## α-cristobalite SiO2 cut along the (101) plane and hydroxylated to 4.9 Q³ Si–OH groups per nm², etch step (*CH2)2(*O)SiF + H(g) → (*CH2)2SiF• + *OH (H• breaking the Si-O back bond, from the O side; CH2 in place of two of the site's O neighbours), 1.63 nm² cell
HSE06-D3(BJ)//r2SCAN+rVV10 with a CCSD(T) cluster correction results
remark: not checked against measurements
E_ads = E(surface + reactant) − E(surface) − E(reactant): -0.04 eV
ΔE_rxn from isolated reactants to product: 1.37 eV

## HfO2 (hafnium oxide), hafnium recoil atom, monoclinic baddeleyite structure, axes a < b < c, β = 99°, bonded to 7 O, 192-atom cell at 0 K, kicked along [0.39 -0.19 -1], 57° from pointing at a bonded neighbour, on a line that passes 1.2 Å from the O atom 3.5 Å ahead, one trajectory after a recoil of 42.8 eV
HSE06 on r2SCAN geometries results
remark: not checked against measurements; may be off, as a trajectory didn't conserve energy well
max. PE over trajectory frames (perfect lattice taken as zero): 30.28 eV